Calculated properties

* AsPRh₃ [I2₁2₁2₁, orthorhombic]: SCAN (remark: doubtful: it includes the strain energy of another functional's geometry) energy of mixing from Rh3P2 and Rh3As2 in the P-4m2 structure 2.129 meV/atom